{"formula": "LaIr2Al3", "sg": "C2/m, no. 12", "xc": "r2SCAN", "interband contribution to ε2 at 0.5 eV": 82, "interband contribution to ε2 at 0.75 eV": 57, "interband contribution to ε2 at 1 eV": 47, "interband contribution to ε2 at 1.25 eV": 34, "interband contribution to ε2 at 1.5 eV": 26, "interband contribution to ε2 at 2 eV": 16}